orthorhombic CuZnTe2 in Pmc21; rSCAN; near-Fermi-level density of states (DOS, window half-width ≈ 0.2 eV): 0.568 states/eV per atom